Compound, Space group, System, Method, Remark, Result, measured
AgCuHgGeTe4, Ama2, -, DFT-HSE06, -, calculated band gap 0.00 eV, -
CoBiO3, Pm-3m, -, DFT-PBEsol, -, magnetic moment 0.32 μB per atom, -
Nb4Ru5Ag, C2/m, -, DFT-HSE06, -, volume 15.6 Å³ per atom, -
chromium(III) nitride (CrN), I4/mmm, "-3% strain along [100], no Poisson relaxation", DFT-PBEsol, -, "density of states within about 0.4 eV of the Fermi level 0.748 states/eV per atom; largest spin moment on one atom 2.028 μB; energy relative to the unstrained cell 11.78 meV/atom; uniaxial stress, positive in tension -14.55 GPa", "unstrained CrN (phase not stated): ordered moment 2.4 μB (for Cr, 77 K)"
Mo4IrPt2Ni, Amm2, -, DFT (LDA), -, density of states within about 0.2 eV of the Fermi level 0.987 states/eV per atom, -
Cd2BeS2Se, Imm2, -, DFT-PBEsol, -, bulk modulus 66 GPa, -
Co3Mn2Ru2Ni, P-4m2, -, PET-OMat-S (machine-learned potential), -, elastic constant C44 150.9 GPa; Poisson's ratio (Hill average) 0.152; longitudinal speed of sound in a polycrystal 5.259 km/s; transverse speed of sound in a polycrystal 3.370 km/s; elastic Debye temperature 485.9 K, -
MgInGaTe4, I-4, -, DFT-PBEsol, -, lattice constant a 6.130 Å; lattice constant c 12.17 Å; density 5.223 g/cm³; mean distance to the nearest neighbour 2.685 Å, -
Ni2AuAgIn4, P2/m, -, DFT-r2SCAN, -, density 9.244 g/cm³; mean distance to the nearest neighbour 2.621 Å; lattice constant a 5.222 Å; lattice constant b 4.216 Å; lattice constant c 7.192 Å; β of the conventional cell 90.47 °, -
Zr2InB, R-3m, -, PBEsol+SOC, -, formation energy -0.48 eV per atom, -
Sr3MoS6, C2/m, -, DFT-HSE06, -, density 3.590 g/cm³; mean distance to the nearest neighbour 2.547 Å; lattice constant a 11.87 Å; lattice constant b 7.041 Å; lattice constant c 7.211 Å; β of the conventional cell 122.2 °, -
FeGaO4, I41md, (001) in-plane biaxial strain of -0.8%, PBEsol+DMFT, -, largest lasting moment of a d shell in the paramagnet 2.842 μB; largest instantaneous moment of a d shell 3.109 μB, -
Fe5Pt4Co, P4/mmm, -, PET-OMat-S (machine-learned potential), -, shear modulus (Hill average) 79.02 GPa; Young's modulus (Hill average) 209.0 GPa; elastic constant C11 312.1 GPa; elastic constant C12 93.11 GPa; elastic constant C13 169.9 GPa; elastic constant C33 280.8 GPa, -
InAl3AsSb3, Pmm2, -, DFT-r2SCAN, -, formation energy -0.30 eV per atom, -
TiMn4In, F-43m, -, DFT-PBEsol, -, lowest optical phonon at the zone centre (negative if imaginary) 134.5 cm⁻¹, -
FePt2Zn, P4/mmm, (001) in-plane biaxial strain of +1.2%, DFT (LDA), -, density of states within about 0.2 eV of the Fermi level 0.472 states/eV per atom; mean Fermi velocity 5.397 10⁵ m/s; spin polarisation near the Fermi level -37.11 %; largest spin moment on one atom 2.810 μB; orbital moment of the most magnetic element 0.086 μB; energy relative to the unstrained cell 2.809 meV/atom, -
PrRhSi, P4/nmm, -, PET-OMat-S (machine-learned potential), without LO-TO splitting, highest zone-center phonon 321 cm⁻¹, -
AgSnAs, C2, lattice fixed to that of AuSnAs, DFT-r2SCAN, -, density of states within about 0.2 eV of the Fermi level 0.121 states/eV per atom, -
Ta2TiGe3C6, P3m1, -, DFT-PBEsol, -, bulk modulus 184 GPa, -
BaLaZnNbO6, P1, -2% strain applied along the [001] axis, MACE-MPA-0 (machine-learned potential), -, volume 13.8 Å³ per atom, -
Mn4Fe2PbSi, P-4m2, -, DFT-r2SCAN, -, magnetic moment 1.93 μB per atom, -
Rb2PdH6, Fm-3m, (001) in-plane biaxial strain of +0.5%, MGGAC, doubtful, electron effective mass 0.72 electron masses, -
Sr3SiO, Pnma, (001) in-plane biaxial strain of -1.2%, DFT-PBEsol, -, "energy relative to the unstrained cell 2.260 meV/atom; mean in-plane stress, positive in tension -1.193 GPa", -
MgHg2S3, Cm, Cm ordered phase, PET-OMAD-S (machine-learned potential), -, bulk modulus 57 GPa, -
HgZrF6, P-31c, -, SevenNet-l3i5 (machine-learned potential), -, lowest optical phonon at the zone centre (negative if imaginary) 44.19 cm⁻¹, -
Co4CuAl3, P4mm, -, DFT-r2SCAN, -, density of states within about 0.2 eV of the Fermi level 0.294 states/eV per atom; spin polarisation near the Fermi level -0.87 %; largest spin moment on one atom 2.167 μB, -
Fe5CoRh2, P4/mmm, -, DFT-PBEsol, -, formation energy 0.02 eV per atom, -
BaCa2MgSi2O8, P-3m1, -, DFT-r2SCAN, -, lattice constant a 5.430 Å; lattice constant c 6.784 Å; density 4.083 g/cm³; mean distance to the nearest neighbour 1.823 Å, -
La3Sb2Te, P-3m1, -, DFT-r2SCAN, -, volume 35.0 Å³ per atom, -
CdPb2ZnO4, Imm2, at 7.5 GPa, DFT-HSE06, doubtful, hole mass (harmonic mean over directions) 0.868 m_e, -
Ti4Co8Sn3Si, R-3m, -, DFT-PBEsol, -, density 8.339 g/cm³; mean distance to the nearest neighbour 2.485 Å; lattice constant a 4.186 Å; lattice constant c 41.22 Å; mean distance from the Ti site to its 14 nearest neighbours 2.738 Å, -
W4Se5O3, Cm, -, rev-vdW-DF2, doubtful, electron effective mass 0.52 electron masses, -